First-principles data

a-In-Ga-O (cation ratio In:Ga = 1:1), 36 Ga atoms, non-defective cell, melt-quench realization 6
functional: r2SCAN
remark: not checked against measurements; a learned potential made the glass
mean initial-state Ga 1s binding-energy shift (of the 17 bonded to 4 O, relative to the mean of all): 0.01 eV
mean initial-state Ga 1s binding-energy shift (of the 17 bonded to 5 O, relative to the mean of all): -0.02 eV

hexagonal gallium mononitride, Al–vacancy defect pair (AlGa–VGa), overall spin moment 1 μB when the defect charge is -2, 0 μB when it is -3
functional: HSE06
remark: from an extrapolated curve; such barriers missed their lab check, and real ones can be far lower
classical capture barrier from the configuration-coordinate curves (hole capture at charge -3): 1.68 eV

the reaction HCOOH* → COOH* + H* on Ir(111) precovered with 2.5 Me-amd per nm², 1.61 nm² cell, Me-amd: N,N'-dimethylacetamidinate
functional: optB88-vdW//rev-vdW-DF2
remark: the same calculation in rev-vdW-DF2 missed its lab check on clean surfaces' barriers; any barrier to entering the layer is left out
energy of the transition state relative to the gas-phase reactant: -0.20 eV

low quartz (silicon(IV) oxide), As–S defect pair (AsSi–SO), charge 0, spin 1/2, about C1 symmetry, nucleus: O with 1 Si at 1.63 Å and 1 As at 1.75 Å, 3.2 Å from the atom with the most spin
functional: DD-PBE0 on HSE06 geometries
isotropic ¹⁷O hyperfine coupling a: -22.7 MHz
axial ¹⁷O hyperfine coupling b (A∥ = a + 2b): -4.87 MHz
quadrupole coupling eQVzz/h of ¹⁷O: -7.71 MHz
net spin on the atom (in its Voronoi cell): 0.022 electrons

bulk CuCl2 [C2/m], etch reaction CuCl2(s) + H(Me2amd)(g) → CuCl(Me2amd)(g) + HCl(g) (Me2amd = N,N'-dimethylacetamidinate)
functional: r²SCAN+rVV10
overall reaction energy per atom removed: 1.94 eV

tetragonal (P42/nmc) Hf0.25Zr0.75O2 doped with 6.25 at.% Ti (cation basis), fully relaxed Zr23Hf7Ti2O64 supercell, one special quasi-random structure
functional: PBEsol
remark: not checked against measurements; the cell is held, and may deform if free
mean optical permittivity: 5.56

gaseous Si(nPr), name: propylsilicon
functional: G0W0@ωB97X-D3(BJ)//ωB97X-D3(BJ)
remark: not checked against measurements
binding energy of occupied level 1 (counted from the highest, with levels of like energy grouped): 7.1 eV
binding energy of occupied level 2 (counted from the highest, with levels of like energy grouped): 9.2 eV
binding energy of occupied level 3 (counted from the highest, with levels of like energy grouped): 9.6 eV
binding energy of occupied level 4 (counted from the highest, with levels of like energy grouped): 12.4 eV
binding energy of occupied level 5 (counted from the highest, with levels of like energy grouped): 12.4 eV
binding energy of occupied level 6 (counted from the highest, with levels of like energy grouped): 12.9 eV

polar o-HfO2 with 6.25% of the cations replaced by In and 1.56% of the O sites left vacant as compensation, Hf30In2O63 SQS supercell, one configuration, matched to the polar phase's (001) plane at 0% biaxial strain, own lowest-energy orientation
functional: HSE06 on r²SCAN+rVV10 geometries
remark: not checked against measurements
computed band gap (counting any defect levels): 5.08 eV

layered hexagonal (held flat) AlN with Be on 4.17% of the cation sites and Si on 4.17% of the cation sites, stress-free, one quasi-random Al44Be2Si2N48 cell
functional: r²SCAN+rVV10
remark: not checked against measurements
energy relative to the wurtzite phase: 240.0 meV per formula unit

clean (110) face of TiO2 in the rutile structure, C atom (in C3H9Si; bonded to 3 H and Si; C-Si 1.87 Å) of the adsorbed product of the step SiMe3(NMe2) → SiMe3* + NMe2*, surface coverage 0.87 nm⁻²
functional: PBEsol ΔSCF on r²SCAN+rVV10 geometries
remark: not checked against measurements; the product may have lower forms
core-level C 1s binding-energy shift (relative to C bonded to 3 H and Si in gaseous SiMe3(NMe2)): 0.01 eV

a-In-Ga-O (cation ratio In:Ga = 2:1), 48 In atoms, non-defective cell, melt-quench realization 3
functional: LAK on r²SCAN geometries
remark: such values missed their lab check, which had only other elements; a learned potential made the glass
mean size of the quadrupole coupling C_Q of ¹¹⁵In (over all): 188 MHz
mean size of the quadrupole coupling C_Q of ¹¹⁵In (over the 17 bonded to 5 O): 224 MHz
mean size of the quadrupole coupling C_Q of ¹¹⁵In (over the 30 bonded to 6 O): 169 MHz

H in place of one Co atom 0.9 Å below the Co/Si-terminated CoSi(100) surface, H sits at the side of the vacancy, whose formation is included
functional: RPBE on rescaled rev-vdW-DF2 geometries
remark: the same calculation in rev-vdW-DF2 missed its lab check on pure metals
segregation energy (from the like site 4.3 Å deep, negative if this site is favored): -0.73 eV

β-gallium sesquioxide, C–H defect pair (C(O)–H(i)), O sublattice position coordinated by 3 Ga atoms, mean separation 1.91 Å, total spin magnetization 0 μB (charge state +3), 1 μB (charge state +2), metastable state of the +3 defect
functional: DD-r²SCAN + one-dimensional multiphonon theory with HSE06 coupling
remark: it has rearranged away from the named sites; one charge is never the lowest (negative U); the host also self-traps holes; the repulsion is overstated; such values missed their lab check badly, and real capture can be far faster
direct multiphonon capture cross-section at 300 K (hole capture at charge +2): 2.5e-24 cm²

C (carbon) [Fd-3m, #227], N–Si defect pair (NC–SiC), charge 0, spin 1/2, about Cs symmetry, nucleus: C with 4 C at 1.48 to 1.55 Å, 1.48 Å from the atom with the most spin, mean of 2 alike
functional: PBEsol on HSE06 geometries
isotropic ¹³C hyperfine coupling a: -17.9 MHz
axial ¹³C hyperfine coupling b (A∥ = a + 2b): 1.14 MHz
net spin on the atom (in its Voronoi cell): 0.005 electrons

HfSiO4 [I41/amd], Co on Hf's site, charge -2, spin 3/2, about Cs symmetry, nucleus: Hf with 8 O at 2.04 to 2.33 Å, 3.5 Å from the atom with the most spin
functional: PBEsol on HSE06 geometries
remark: hardly checked against measurements for such a metal; the isotropic part lacks core polarization
isotropic ¹⁷⁷Hf hyperfine coupling a: -1.04 MHz
axial ¹⁷⁷Hf hyperfine coupling b (A∥ = a + 2b): 0.09 MHz

magnesium interstitial in hydrogenated SiCN glass, 21 at.% hydrogen, q = 0, average of the lowest-energy sites of the cells
functional: r2SCAN
remark: the glass is a bond-switching model; the guest binds to a flaw of the glass in some cells
Bader charge of Mg: 1.70 e
net spin moment: 0.0 μB

CH3F on the Si-terminated ZrSi2(021) surface (axes c < a < b)
functional: optB88-vdW//rev-vdW-DF2
remark: the same calculation in rev-vdW-DF2 missed its lab check
adsorption energy (negative if bound): -0.35 eV
formation energy (against CH4(g), HF(g) and H2(g)): 0.73 eV

α-aluminum(III) oxide, C–Hf defect pair (CO–HfAl), charge -1, atom: Al with 1 C at 1.85 Å and 5 O at 1.88 to 2.07 Å, 1.9 Å from the defect
functional: r2SCAN
Bader charge of Al (ground state): 2.46 e
change in the Bader charge of Al (from the perfect crystal): -0.05 e

amorphous In-Ga-Zn oxide (In:Ga:Zn = 2:1:2), O atom (bonded to 1 In, 1 Ga and 2 Zn; 2.72 Å from the defect) at an O vacancy holding one H (charge -1; as H on metal; the missing O was bonded to 1 In, 1 Ga and 1 Zn; nearest metals Ga at 1.5 Å, Zn at 1.9 Å, In at 2.0 Å, Zn at 3.4 Å and Zn at 3.7 Å)
functional: r2SCAN
remark: not checked against measurements; a learned potential made the glass; it may ionize in a larger cell; metals trap two of the electrons, and in HSE06 such forms are almost never as stable as charge +1; without the cell's charged background, about 0.2 eV higher per unit of positive charge; with the core hole its sign may differ
initial-state O 1s binding-energy shift (relative to its element's mean in the defect-free film): 0.23 eV
initial-state O 1s binding-energy shift (relative to the same atom without the defect): -0.11 eV

the reaction Al(CH3)2(Cp)* → Al(CH3)2* + (Cp)* on Al/Cu-terminated η2-CuAl(001) (axes b < c < a)
functional: optB88-vdW//rev-vdW-DF2
remark: this method puts whole depositions too far uphill
reaction energy (each species adsorbed separately): -0.21 eV

CuCl* → Cu* + Cl* on θ-CuAl2(001) (Al-terminated) with 6.2 C2H5/nm² preadsorbed, slab cell with a surface area of 1.46 nm²
functional: harmonic transition-state theory on rev-vdW-DF2
remark: this method missed its lab check on clean surfaces' barriers; the surface itself rearranges; the layer rearranges into a lower form than its reference; an adsorbed atom has sunk below the surface; the layer has a lower arrangement that the search missed
log10 of the backward rate constant in s⁻¹ (300 °C, per site at unit coverages): 1.9

reaction SiH3N(CH3)2* → SiH2N(CH3)2* + H* on Si-terminated NiSi2(111) precovered with 3.5 N(CH3)2 per nm², slab cell with a surface area of 1.15 nm²
functional: RPBE//rev-vdW-DF2
remark: it binds differently on the clean surface
energy of the transition state less that on the clean surface, both relative to the gas: 1.33 eV

polar orthorhombic (Pca21) HfO2 with Mg on 6.25% of the cation sites and Nb on 12.5% of the cation sites, stress-free, one quasi-random Hf26Nb4Mg2O64 cell
functional: HSE06
remark: not checked against measurements
computed band gap (counting any defect levels): 4.50 eV

amorphous Al2SiO5, reaction Al-O + NH3 → Al-NH2 + H-O of one molecule with one Al-O bond, at one 1.72 Å bond picked for a low transition state and for a low product, with the attacked Al bonded to 4 O, and the leaving O to 2 Al at an angle of 169° to the bond
functional: r²SCAN+rVV10
remark: this method missed its lab check on reaction energies; a learned potential made the glass; other bonds change too; the search is unsure in glasses with a metal; the attacked bond doesn't fully break
reaction energy (from the free gas and the empty glass, negative if favourable): -1.21 eV